Relaxed structures from a DFT study of an adatom of Cr on free-standing monolayer 1T-SnS2

They can include metastable forms and reference structures, such as a clean host or a free molecule. Learned potentials proposed many of the starting structures, and made any amorphous part.

A slab (CrS72Sn36, charge -1, net moment 5 μB), relaxed in r2SCAN+rVV10:
109
Lattice="21.931 0 0 -10.9655 18.9928 0 0 0 19" pbc="T T F"
S 1.973 1.154 7.782
S 19.916 1.162 7.8
S 10.952 16.707 7.782
S 9.136 1.058 7.949
S 5.479 7.387 7.947
S -3.675 10.559 7.944
S -0.005 10.559 7.943
S 3.635 10.564 7.943
S 7.308 10.554 7.948
S 14.617 10.552 7.95
S -5.485 13.715 7.94
S -1.839 13.723 7.939
S 1.819 13.718 7.944
S -3.654 16.885 7.94
S -0.016 16.896 7.944
S 5.475 1.062 7.957
S 12.778 1.068 7.964
S 16.431 1.054 7.986
S -0.023 4.245 7.979
S 3.652 4.241 7.959
S 7.293 4.235 7.95
S 10.967 4.227 7.958
S 14.6 4.233 7.971
S 18.268 4.236 7.985
S -1.836 7.39 7.958
S 1.806 7.402 7.952
S 9.123 7.395 7.953
S 12.788 7.382 7.959
S 16.429 7.392 7.964
S 10.945 10.56 7.951
S 5.458 13.728 7.953
S 9.119 13.709 7.96
S 12.782 13.72 7.958
S -7.319 16.887 7.958
S 3.647 16.888 7.959
S 7.278 16.89 7.98
Sn 21.913 0.01 8.665
Sn 7.313 0.004 9.416
Sn 10.952 0.007 9.42
Sn 14.592 0.003 9.441
Sn 1.822 3.208 9.439
Sn 5.477 3.178 9.418
Sn 9.126 3.176 9.423
Sn 12.777 3.175 9.437
Sn 16.425 3.179 9.448
Sn 7.3 6.34 9.421
Sn 10.952 6.339 9.426
Sn 14.604 6.34 9.437
Sn -0.013 6.361 9.439
Sn 3.648 6.357 9.421
Sn 18.259 6.355 9.44
Sn -1.841 9.51 9.415
Sn 1.816 9.51 9.413
Sn 5.469 9.504 9.414
Sn 9.125 9.501 9.421
Sn 12.778 9.501 9.424
Sn 16.436 9.504 9.421
Sn -3.664 12.666 9.406
Sn -0.012 12.669 9.409
Sn 3.638 12.665 9.414
Sn 7.284 12.655 9.423
Sn 10.951 12.66 9.42
Sn 14.619 12.658 9.417
Sn -9.128 15.816 9.433
Sn -5.479 15.825 9.42
Sn -1.836 15.833 9.406
Sn 1.809 15.832 9.416
Sn 5.45 15.823 9.441
Sn 9.098 15.81 9.44
Sn -7.296 18.989 9.433
Sn -1.847 3.204 9.461
Sn 7.267 18.99 9.462
S 3.638 2.111 10.88
S 7.289 2.12 10.888
S 10.955 2.111 10.895
S 14.59 2.12 10.911
S 18.276 2.11 10.908
S -1.85 5.331 10.912
S 1.831 5.334 10.897
S 5.478 5.283 10.887
S 9.119 5.293 10.892
S 12.778 5.285 10.901
S 16.425 5.297 10.911
S 7.304 8.444 10.887
S 10.941 8.449 10.892
S 14.615 8.45 10.895
S -3.679 8.465 10.894
S -0.005 8.466 10.893
S 3.638 8.464 10.887
S -5.484 11.606 10.883
S -1.844 11.626 10.88
S 1.815 11.614 10.881
S 5.454 11.609 10.887
S 9.129 11.607 10.889
S 12.774 11.62 10.889
S -7.301 14.743 10.887
S 7.262 14.74 10.899
S -3.649 14.768 10.88
S -0.025 14.777 10.88
S 3.63 14.763 10.894
S 10.956 14.786 10.881
S -5.453 17.944 10.886
S -1.828 17.939 10.882
S 1.795 17.947 10.895
S 5.423 17.93 10.913
S -0.009 2.318 11.007
S -8.97 17.841 10.995
S 8.954 17.842 11.008
Cr 21.92 0.006 11.218

A slab (CrS72Sn36, charge -2, net moment 2 μB), relaxed in r2SCAN+rVV10:
109
Lattice="21.931 0 0 -10.9655 18.9928 0 0 0 19" pbc="T T F"
S 1.982 1.141 7.796
S 19.952 1.144 7.792
S 10.967 16.704 7.794
S 5.502 1.043 7.996
S 16.427 1.045 7.987
S 9.131 1.052 7.984
S 12.796 1.052 7.98
S 0 4.241 7.994
S 3.656 4.242 7.997
S 7.31 4.22 7.989
S 10.964 4.229 7.99
S 14.618 4.222 7.986
S 18.274 4.244 7.994
S -1.834 7.388 7.985
S 1.832 7.387 7.984
S 5.478 7.38 7.988
S 9.145 7.38 7.993
S 12.785 7.381 7.994
S 16.452 7.383 7.99
S -3.657 10.549 7.979
S 3.655 10.548 7.972
S 10.965 10.547 7.992
S -0.002 10.56 7.975
S 7.311 10.553 7.986
S 14.62 10.555 7.992
S -5.484 13.708 7.987
S -1.82 13.708 7.974
S 1.816 13.708 7.969
S 5.482 13.707 7.977
S 9.12 13.7 7.992
S 12.813 13.7 7.998
S -7.292 16.87 7.996
S -3.652 16.883 7.982
S -0.003 16.88 7.968
S 3.649 16.883 7.973
S 7.292 16.869 7.986
Sn -10.966 18.991 8.665
Sn -1.828 9.499 9.448
Sn 1.827 9.499 9.445
Sn -3.652 12.657 9.449
Sn -0.001 12.66 9.44
Sn 3.651 12.658 9.44
Sn -1.824 15.823 9.443
Sn 1.823 15.823 9.437
Sn 0 18.989 9.446
Sn -1.833 3.193 9.47
Sn 1.831 3.193 9.474
Sn 5.484 3.164 9.463
Sn 9.137 3.164 9.46
Sn 12.792 3.164 9.457
Sn 16.445 3.165 9.457
Sn -3.659 6.344 9.461
Sn -0.001 6.347 9.467
Sn 3.657 6.343 9.461
Sn 7.31 6.328 9.463
Sn 10.965 6.329 9.462
Sn 14.619 6.329 9.463
Sn -5.482 9.495 9.458
Sn 5.481 9.495 9.452
Sn 9.138 9.493 9.464
Sn 12.792 9.493 9.466
Sn -7.3 12.65 9.465
Sn 7.299 12.65 9.456
Sn 10.965 12.656 9.463
Sn -9.115 15.806 9.473
Sn -5.468 15.817 9.468
Sn 5.467 15.816 9.457
Sn 9.115 15.807 9.467
Sn -7.284 18.979 9.474
Sn -3.642 18.986 9.459
Sn 3.641 18.986 9.451
Sn 7.282 18.98 9.464
S 3.648 2.104 10.93
S 7.315 2.101 10.929
S 10.966 2.107 10.925
S 14.615 2.1 10.923
S 18.281 2.103 10.924
S -1.852 5.324 10.933
S 1.85 5.324 10.934
S 5.479 5.281 10.931
S 9.148 5.279 10.931
S 12.782 5.278 10.93
S 16.451 5.28 10.929
S -3.659 8.443 10.927
S 3.659 8.445 10.923
S 7.308 8.44 10.93
S 10.964 8.427 10.933
S 14.62 8.438 10.933
S 0 8.458 10.926
S -5.481 11.599 10.929
S -1.818 11.611 10.916
S 1.819 11.611 10.912
S 5.479 11.6 10.92
S 9.127 11.604 10.93
S 12.8 11.604 10.934
S -7.279 14.726 10.937
S 7.276 14.726 10.927
S -3.638 14.762 10.926
S 0.001 14.761 10.91
S 3.639 14.762 10.917
S 10.964 14.778 10.928
S -5.427 17.931 10.934
S -1.82 17.937 10.92
S 1.822 17.937 10.915
S 5.427 17.93 10.924
S -0.003 2.291 11.041
S -8.98 17.843 11.043
S 8.977 17.844 11.036
Cr 10.963 18.99 11.208

A slab (CrS72Sn36, charge -2, net moment 4 μB), relaxed in r2SCAN+rVV10:
109
Lattice="21.931 0 0 -10.9655 18.9928 0 0 0 19" pbc="T T F"
S 19.944 1.133 7.782
S 1.998 1.152 7.809
S 10.956 16.705 7.786
S 5.49 1.027 7.991
S 12.786 1.038 7.957
S 9.139 1.057 7.972
S 16.442 1.058 7.969
S 3.635 4.24 7.989
S 7.328 4.231 7.972
S 10.943 4.23 7.962
S 14.641 4.238 7.963
S 18.256 4.248 7.976
S 0.022 4.25 7.991
S -1.822 7.4 7.977
S 1.824 7.375 7.973
S 5.486 7.387 7.97
S 9.134 7.363 7.963
S 12.798 7.39 7.969
S 16.445 7.371 7.97
S -3.635 10.565 7.971
S -0.019 10.563 7.967
S 3.671 10.56 7.958
S 7.293 10.555 7.958
S 10.99 10.562 7.966
S 14.606 10.558 7.973
S -5.47 13.717 7.982
S -1.828 13.697 7.968
S 1.824 13.716 7.96
S 5.476 13.696 7.953
S 9.138 13.711 7.973
S 12.808 13.688 7.982
S -7.275 16.886 7.997
S -3.668 16.885 7.977
S 0.014 16.893 7.959
S 3.632 16.886 7.952
S 7.318 16.887 7.966
Sn 0.002 0.002 8.668
Sn 10.967 0.001 9.432
Sn 14.607 -0.001 9.428
Sn 9.141 3.168 9.442
Sn 12.793 3.171 9.43
Sn 16.444 3.173 9.437
Sn 7.313 6.333 9.441
Sn 10.967 6.332 9.434
Sn 14.62 6.334 9.441
Sn -3.659 6.352 9.449
Sn -5.48 9.498 9.442
Sn -1.827 9.504 9.444
Sn 1.829 9.504 9.433
Sn 5.484 9.498 9.431
Sn 9.142 9.495 9.432
Sn 12.795 9.495 9.444
Sn -3.649 12.659 9.446
Sn 0.002 12.663 9.435
Sn 3.654 12.661 9.425
Sn 7.303 12.652 9.431
Sn 10.97 12.656 9.441
Sn -1.821 15.826 9.436
Sn 1.825 15.828 9.426
Sn 5.469 15.82 9.431
Sn 9.119 15.81 9.448
Sn 7.285 18.986 9.444
Sn -1.832 3.204 9.455
Sn 1.835 3.198 9.473
Sn 5.49 3.17 9.451
Sn 3.659 6.348 9.45
Sn 0.001 6.354 9.46
Sn -7.295 12.649 9.454
Sn -9.108 15.805 9.463
Sn -5.463 15.817 9.467
Sn -7.28 18.983 9.475
Sn -3.64 18.988 9.454
S 3.635 2.1 10.923
S 7.338 2.108 10.92
S 10.955 2.102 10.904
S 14.636 2.107 10.902
S 18.269 2.097 10.9
S -1.843 5.339 10.923
S 1.842 5.328 10.928
S 5.493 5.303 10.918
S 9.14 5.278 10.907
S 12.794 5.297 10.906
S 16.441 5.277 10.911
S 7.296 8.436 10.904
S 10.984 8.431 10.908
S 14.604 8.431 10.913
S -3.642 8.45 10.918
S -0.013 8.455 10.919
S 3.68 8.451 10.909
S -5.468 11.613 10.921
S -1.823 11.609 10.913
S 1.835 11.63 10.904
S 5.476 11.6 10.898
S 9.141 11.622 10.905
S 12.79 11.6 10.915
S -7.265 14.728 10.93
S 7.299 14.73 10.902
S -3.649 14.754 10.923
S 0.023 14.767 10.905
S 3.632 14.759 10.899
S 10.95 14.773 10.905
S -5.431 17.927 10.933
S 1.818 17.938 10.898
S -1.807 17.956 10.912
S 5.44 17.951 10.9
S 0.011 2.3 11.027
S 8.953 17.833 11.014
S -8.969 17.853 11.032
Cr 21.923 -0.001 11.218

A slab (CrS72Sn36, charge -2, net moment 6 μB), relaxed in r2SCAN+rVV10:
109
Lattice="21.931 0 0 -10.9655 18.9928 0 0 0 19" pbc="T T F"
S 1.997 1.153 7.793
S 19.941 1.152 7.78
S 10.968 16.689 7.784
S 9.146 1.067 7.943
S 12.789 1.057 7.937
S 7.324 4.223 7.948
S 10.959 4.217 7.942
S 14.633 4.222 7.945
S -1.817 7.395 7.942
S 1.826 7.386 7.941
S 5.493 7.392 7.942
S 9.138 7.382 7.94
S 12.801 7.394 7.943
S 16.443 7.382 7.94
S -0.007 10.548 7.927
S 3.666 10.55 7.928
S 7.307 10.544 7.938
S 14.612 10.545 7.941
S -3.647 10.552 7.931
S 10.978 10.552 7.945
S -5.472 13.726 7.943
S -1.831 13.715 7.927
S 1.83 13.722 7.925
S 5.477 13.713 7.934
S -3.659 16.876 7.943
S 0.008 16.885 7.929
S 3.647 16.875 7.935
S 5.488 1.051 7.967
S 16.444 1.059 7.957
S 0.011 4.23 7.973
S 3.652 4.224 7.968
S 18.271 4.225 7.959
S 9.137 13.717 7.959
S 12.798 13.711 7.96
S -7.295 16.882 7.977
S 7.307 16.875 7.959
Sn 21.929 -0.002 8.663
Sn 10.967 0.001 9.406
Sn -1.831 3.196 9.442
Sn 5.498 3.174 9.428
Sn 9.145 3.169 9.418
Sn 12.793 3.168 9.415
Sn 16.442 3.169 9.421
Sn -3.659 6.347 9.418
Sn 3.664 6.348 9.422
Sn 7.317 6.334 9.417
Sn 10.968 6.331 9.413
Sn 14.619 6.331 9.416
Sn 0.004 6.353 9.431
Sn -5.482 9.496 9.406
Sn -1.826 9.501 9.401
Sn 1.831 9.503 9.4
Sn 5.484 9.496 9.405
Sn 9.14 9.493 9.415
Sn 12.793 9.492 9.416
Sn -7.299 12.649 9.419
Sn 7.298 12.648 9.415
Sn -3.649 12.659 9.401
Sn 0.002 12.662 9.394
Sn 3.652 12.658 9.397
Sn 10.965 12.651 9.422
Sn -9.114 15.807 9.446
Sn -5.462 15.819 9.432
Sn -1.82 15.826 9.401
Sn 1.824 15.825 9.397
Sn 5.464 15.814 9.423
Sn 9.11 15.804 9.441
Sn -3.635 18.991 9.422
Sn 3.638 18.987 9.414
Sn 7.276 18.978 9.436
Sn 1.837 3.197 9.454
Sn -7.278 18.985 9.454
S 3.649 2.107 10.898
S 7.328 2.118 10.894
S 10.959 2.107 10.883
S 14.625 2.114 10.888
S 18.281 2.104 10.885
S -1.838 5.324 10.897
S 1.846 5.321 10.902
S 5.494 5.285 10.894
S 9.139 5.271 10.886
S 12.796 5.28 10.887
S 16.441 5.271 10.888
S 7.3 8.443 10.883
S 10.976 8.442 10.886
S 14.614 8.441 10.882
S -3.649 8.46 10.879
S -0.007 8.463 10.882
S 3.666 8.46 10.88
S -5.466 11.601 10.88
S -1.828 11.602 10.869
S 1.828 11.612 10.87
S 5.469 11.59 10.876
S 9.139 11.604 10.889
S 12.789 11.593 10.889
S -7.271 14.74 10.898
S 7.279 14.73 10.895
S -3.642 14.76 10.882
S 0.008 14.772 10.869
S 3.628 14.759 10.878
S 10.962 14.779 10.888
S -5.434 17.924 10.902
S -1.809 17.934 10.882
S 1.809 17.927 10.876
S 5.431 17.928 10.894
S 0.004 2.316 11.011
S -8.958 17.836 11.015
S 8.964 17.835 10.995
Cr 0.001 -0.001 11.22

A slab (CrS72Sn36, charge -2, net moment 4 μB), relaxed in r2SCAN+rVV10:
109
Lattice="21.931 0 0 -10.9655 18.9928 0 0 0 19" pbc="T T F"
S 19.881 0.927 7.633
S 12.752 1.059 7.85
S 16.347 1.058 7.834
S -1.836 13.71 7.844
S 1.811 13.684 7.834
S 5.467 13.676 7.85
S 7.262 16.792 7.833
S -0.035 16.882 7.833
S 3.613 16.856 7.808
S 5.492 1.059 7.913
S 9.123 1.053 7.867
S 1.928 1.151 7.91
S 7.301 4.23 7.909
S 10.979 4.233 7.885
S 14.626 4.224 7.902
S 0.134 4.258 7.913
S 18.232 4.252 7.865
S -1.812 7.386 7.885
S 1.836 7.39 7.917
S 5.486 7.371 7.91
S 9.145 7.389 7.899
S 12.801 7.375 7.895
S 16.458 7.386 7.901
S -3.668 10.55 7.865
S 0.009 10.548 7.863
S 3.647 10.537 7.869
S 7.329 10.554 7.885
S 10.961 10.561 7.894
S 14.631 10.555 7.884
S -5.489 13.704 7.863
S 9.144 13.717 7.9
S 12.799 13.722 7.898
S 10.972 16.826 7.861
S -7.301 16.894 7.881
S -3.651 16.889 7.86
S 3.641 4.211 8.003
Sn -1.795 3.245 9.117
Sn -10.879 18.979 9.113
Sn 7.205 18.931 9.203
Sn 7.314 0.001 9.349
Sn 12.797 3.162 9.348
Sn -1.826 9.498 9.336
Sn 3.643 12.645 9.319
Sn -7.305 12.66 9.35
Sn -3.657 12.659 9.322
Sn -0.008 12.655 9.311
Sn 7.31 12.664 9.347
Sn -5.478 15.826 9.332
Sn -1.836 15.822 9.31
Sn 1.806 15.813 9.286
Sn 5.438 15.791 9.298
Sn -0.019 18.988 9.318
Sn 3.603 18.97 9.298
Sn 16.454 3.139 9.393
Sn 5.501 3.169 9.407
Sn 9.148 3.167 9.355
Sn 3.669 6.342 9.408
Sn 7.321 6.335 9.38
Sn 10.977 6.334 9.361
Sn 14.633 6.324 9.372
Sn -3.637 6.351 9.38
Sn 0.011 6.353 9.407
Sn -5.48 9.499 9.352
Sn 1.832 9.497 9.353
Sn 5.49 9.502 9.356
Sn 9.147 9.502 9.361
Sn 12.798 9.498 9.361
Sn 10.967 12.673 9.369
Sn -9.11 15.83 9.376
Sn 9.12 15.843 9.389
Sn -7.285 18.989 9.403
Sn 1.839 3.17 9.596
Cr 20.386 1.216 10.715
S 5.394 17.884 10.725
S 7.353 2.1 10.837
S 10.978 2.096 10.806
S 14.575 2.078 10.809
S -1.834 5.328 10.806
S 9.161 5.287 10.831
S 12.792 5.273 10.827
S 16.458 5.283 10.84
S 10.963 8.438 10.83
S 14.635 8.441 10.83
S -3.666 8.469 10.824
S 0.009 8.482 10.834
S 3.67 8.48 10.839
S 7.334 8.453 10.832
S -5.478 11.609 10.809
S -1.826 11.625 10.793
S 1.819 11.615 10.796
S 5.479 11.623 10.807
S 9.137 11.605 10.826
S 12.802 11.617 10.828
S -7.29 14.747 10.821
S 3.625 14.745 10.773
S 7.261 14.746 10.808
S -3.638 14.763 10.791
S -0.017 14.761 10.772
S 10.978 14.775 10.836
S -9.094 17.903 10.801
S -5.442 17.923 10.83
S -1.824 17.924 10.794
S 1.79 17.923 10.773
S 3.779 2.085 10.912
S 5.524 5.297 10.87
S 1.869 5.391 10.914
S 18.069 1.876 10.953
S 8.833 17.872 10.951
S 0.326 2.294 11.367

A slab (CrS72Sn36, charge +2, net moment 4 μB), relaxed in HSE06:
109
Lattice="21.9573 0 0 -10.9787 19.0156 0 0 0 19" pbc="T T F"
S 19.945 1.246 7.563
S 11.052 16.65 7.563
S 16.373 1.106 7.751
S 14.585 4.247 7.824
S 18.283 4.265 7.833
S 16.451 7.404 7.838
S 10.971 10.507 7.824
S 14.638 10.545 7.838
S 9.145 13.626 7.751
S 12.835 13.701 7.833
S 7.419 16.96 7.832
S 9.101 1.051 7.94
S 12.764 1.06 7.868
S 10.928 4.211 7.89
S -1.808 7.408 7.883
S 1.832 7.385 7.945
S 5.461 7.355 7.939
S 9.111 7.358 7.89
S 12.779 7.378 7.851
S 7.3 10.524 7.867
S -3.645 10.573 7.858
S 0.023 10.575 7.894
S 3.67 10.565 7.903
S -5.467 13.745 7.884
S -1.81 13.748 7.894
S 1.853 13.747 7.89
S 5.514 13.752 7.865
S -3.667 16.91 7.945
S 0.006 16.912 7.903
S 3.688 16.915 7.865
S 1.813 1.047 8.035
S 5.403 1.036 8.043
S 0.022 4.221 7.989
S 3.598 4.161 8.043
S 7.265 4.194 7.958
S -7.312 16.924 7.99
Sn 10.742 18.879 8.368
Sn 18.182 0.107 9.121
Sn 9.184 15.693 9.121
Sn 16.406 3.23 9.244
Sn 11.001 12.593 9.244
Sn 14.598 0.016 9.291
Sn 12.772 3.177 9.316
Sn -1.888 3.304 9.343
Sn 10.956 6.326 9.333
Sn -3.69 6.402 9.3
Sn 14.609 6.351 9.298
Sn -5.487 9.509 9.296
Sn -1.828 9.534 9.327
Sn 9.138 9.473 9.315
Sn 12.805 9.477 9.298
Sn -7.279 12.619 9.3
Sn 7.313 12.634 9.291
Sn -3.636 12.666 9.327
Sn 0.014 12.685 9.345
Sn 3.666 12.684 9.339
Sn -9.062 15.729 9.343
Sn 1.839 15.849 9.34
Sn 5.491 15.847 9.314
Sn 10.968 -0.001 9.359
Sn 9.127 3.163 9.388
Sn 7.302 6.323 9.387
Sn -0.015 6.404 9.401
Sn 3.65 6.358 9.427
Sn 1.835 9.531 9.365
Sn 5.483 9.499 9.358
Sn -5.44 15.801 9.401
Sn -1.808 15.839 9.366
Sn -3.647 18.998 9.427
Sn 5.48 3.164 9.457
Sn 1.786 3.241 9.565
Sn -7.279 18.942 9.566
S 9.522 18.175 10.426
S 14.655 2.12 10.731
S 18.288 2.088 10.664
S 16.45 5.284 10.736
S 9.164 11.632 10.73
S 12.801 11.605 10.736
S 10.952 14.794 10.663
S 7.405 14.851 10.695
S 5.585 18.003 10.695
S 10.983 2.108 10.807
S 9.142 5.278 10.822
S 12.803 5.278 10.767
S -1.909 5.359 10.801
S 10.972 8.449 10.767
S 14.633 8.448 10.751
S -3.678 8.475 10.766
S -0.015 8.499 10.823
S 3.662 8.49 10.838
S 7.317 8.458 10.807
S -5.478 11.593 10.766
S -1.821 11.626 10.79
S 1.847 11.646 10.804
S 5.514 11.653 10.785
S -7.292 14.683 10.802
S -3.626 14.753 10.823
S 0.031 14.792 10.805
S 3.702 14.814 10.785
S -1.795 17.942 10.838
S 1.87 17.965 10.785
S 7.303 2.097 10.879
S 5.467 5.277 10.878
S 1.81 5.373 10.913
S -5.42 17.897 10.913
S 3.557 2.054 10.953
S -0.143 2.443 11.026
S -8.934 17.67 11.026
Cr 0.378 0.219 11.437

A slab (CrS72Sn36, charge +1, net moment 5 μB), relaxed in HSE06:
109
Lattice="21.9573 0 0 -10.9787 19.0156 0 0 0 19" pbc="T T F"
S 20.122 1.058 7.325
S 3.684 4.241 7.336
S 5.491 7.398 7.348
S 7.316 10.559 7.348
S 9.147 13.703 7.336
S 1.833 1.082 7.351
S 5.488 1.059 7.36
S 9.148 1.057 7.366
S 12.805 1.06 7.372
S 16.455 1.083 7.363
S 0.02 4.22 7.355
S 7.324 4.226 7.354
S 10.973 4.226 7.363
S 14.609 4.241 7.354
S 18.267 4.221 7.363
S -1.835 7.386 7.367
S 1.827 7.394 7.358
S 9.149 7.393 7.352
S 12.804 7.397 7.363
S 16.462 7.393 7.373
S -3.664 10.561 7.368
S -0.006 10.562 7.363
S 3.656 10.565 7.355
S 10.98 10.557 7.353
S 14.636 10.562 7.366
S -5.494 13.734 7.365
S -1.834 13.734 7.365
S 1.827 13.737 7.362
S 5.488 13.734 7.358
S 12.804 13.731 7.36
S -7.329 16.907 7.359
S -3.664 16.904 7.365
S -0.001 16.906 7.368
S 3.663 16.909 7.366
S 7.333 16.886 7.354
S 10.957 16.885 7.351
Sn -1.832 3.192 8.745
Sn -10.963 19.005 8.738
Sn 7.297 19.004 8.744
Sn 1.892 3.207 8.776
Sn 5.508 3.173 8.805
Sn 9.146 3.17 8.814
Sn 12.784 3.173 8.821
Sn 16.401 3.206 8.793
Sn 7.321 6.341 8.803
Sn 10.971 6.341 8.812
Sn -3.668 6.354 8.822
Sn 0.002 6.354 8.813
Sn 3.671 6.356 8.802
Sn 14.621 6.355 8.821
Sn -5.493 9.514 8.821
Sn -1.833 9.514 8.817
Sn 1.827 9.514 8.808
Sn 5.487 9.507 8.801
Sn 9.146 9.502 8.802
Sn 12.805 9.507 8.814
Sn -7.317 12.674 8.814
Sn -3.661 12.678 8.817
Sn -0.005 12.678 8.814
Sn 3.652 12.674 8.808
Sn 7.308 12.656 8.801
Sn 10.983 12.656 8.805
Sn -9.142 15.834 8.808
Sn -5.487 15.844 8.813
Sn -1.833 15.844 8.817
Sn 1.821 15.843 8.816
Sn 5.476 15.834 8.812
Sn 9.146 15.771 8.776
Sn -7.307 19.013 8.808
Sn -3.657 19.013 8.814
Sn -0.008 19.013 8.821
Sn 3.641 19.013 8.821
S -1.83 5.261 10.247
S -9.17 17.97 10.238
S 5.506 17.967 10.246
S -0.05 2.084 10.263
S 3.652 2.118 10.253
S 7.314 2.112 10.265
S 10.972 2.111 10.273
S 14.638 2.116 10.269
S 18.345 2.084 10.269
S 1.831 5.276 10.254
S 5.485 5.283 10.253
S 9.143 5.284 10.261
S 12.803 5.284 10.269
S 16.464 5.278 10.269
S -3.66 8.451 10.273
S -0.001 8.45 10.265
S 3.657 8.453 10.258
S 7.315 8.452 10.253
S 10.973 8.454 10.261
S 14.635 8.455 10.273
S -5.492 11.624 10.27
S -1.832 11.621 10.268
S 1.827 11.62 10.262
S 5.486 11.619 10.257
S 9.145 11.621 10.252
S 12.805 11.622 10.265
S -7.325 14.793 10.264
S -3.664 14.791 10.267
S -0.003 14.789 10.268
S 3.659 14.789 10.265
S 7.323 14.79 10.253
S 10.969 14.792 10.253
S -5.496 17.96 10.264
S -1.835 17.957 10.27
S 1.828 17.957 10.273
S 9.147 18.014 10.263
Cr 20.125 1.055 11.675

A slab (CrS72Sn36, charge -1, net moment 3 μB), relaxed in HSE06:
109
Lattice="21.9573 0 0 -10.9787 19.0156 0 0 0 19" pbc="T T F"
S 1.978 1.15 7.775
S 19.982 1.152 7.765
S 1.82 13.737 7.85
S 10.978 16.732 7.779
S 5.499 1.057 7.925
S 9.136 1.066 7.883
S 12.817 1.066 7.879
S 16.458 1.057 7.913
S 0.001 4.22 7.929
S 3.656 4.231 7.923
S 7.316 4.215 7.895
S 10.977 4.23 7.887
S 14.638 4.218 7.889
S 18.3 4.231 7.916
S -1.835 7.398 7.879
S 1.834 7.397 7.88
S 5.483 7.396 7.884
S 9.157 7.4 7.887
S 12.798 7.401 7.886
S 16.472 7.397 7.882
S -3.663 10.555 7.86
S -0.002 10.564 7.855
S 3.662 10.553 7.858
S 7.322 10.566 7.882
S 10.978 10.561 7.892
S 14.633 10.568 7.884
S -5.498 13.743 7.882
S -1.823 13.738 7.853
S 5.495 13.74 7.874
S 9.134 13.745 7.917
S 12.822 13.747 7.923
S -7.318 16.892 7.936
S -3.662 16.903 7.883
S -0.002 16.898 7.856
S 3.659 16.903 7.874
S 7.316 16.892 7.926
Sn -0.002 0.007 8.674
Sn 7.336 -0.002 9.347
Sn 10.978 0.001 9.323
Sn 9.15 3.173 9.344
Sn 12.805 3.174 9.34
Sn 7.321 6.341 9.345
Sn 10.977 6.341 9.338
Sn 14.634 6.342 9.342
Sn -3.666 6.357 9.343
Sn 3.664 6.356 9.347
Sn -5.489 9.511 9.326
Sn -1.831 9.514 9.312
Sn 1.83 9.514 9.311
Sn 5.487 9.51 9.324
Sn 9.148 9.509 9.342
Sn 12.806 9.509 9.343
Sn -7.308 12.669 9.347
Sn -3.656 12.677 9.312
Sn -0.001 12.679 9.298
Sn 3.654 12.676 9.307
Sn 7.306 12.668 9.341
Sn -1.826 15.847 9.311
Sn 1.823 15.846 9.306
Sn 5.469 15.838 9.349
Sn 3.641 19.014 9.339
Sn -1.834 3.202 9.396
Sn 1.832 3.2 9.402
Sn 5.496 3.175 9.364
Sn 16.458 3.176 9.354
Sn -0.001 6.359 9.357
Sn 10.977 12.673 9.359
Sn -9.123 15.833 9.409
Sn -5.472 15.839 9.36
Sn 9.122 15.833 9.401
Sn -7.292 19.003 9.409
Sn 7.289 19.004 9.397
S 3.657 2.13 10.829
S 7.332 2.118 10.804
S 10.98 2.122 10.788
S 14.627 2.117 10.796
S 18.296 2.126 10.818
S -1.864 5.339 10.812
S 1.86 5.339 10.815
S 5.488 5.291 10.805
S 9.164 5.284 10.795
S 12.795 5.284 10.792
S 16.467 5.289 10.799
S 10.978 8.45 10.792
S -3.663 8.472 10.779
S -0.002 8.489 10.781
S 3.661 8.473 10.78
S 7.315 8.466 10.789
S 14.64 8.464 10.788
S -5.482 11.607 10.781
S -1.817 11.623 10.76
S 1.816 11.624 10.758
S 5.479 11.609 10.777
S 9.134 11.611 10.8
S 12.82 11.609 10.803
S -7.278 14.74 10.818
S 7.275 14.743 10.809
S -3.635 14.788 10.782
S 0.001 14.786 10.757
S 3.634 14.788 10.775
S 10.975 14.807 10.826
S -5.415 17.948 10.819
S 5.416 17.949 10.808
S -1.819 17.951 10.78
S 1.819 17.951 10.776
S -0.003 2.367 10.95
S -8.942 17.835 10.961
S 8.937 17.834 10.951
Cr 21.952 0.004 11.235
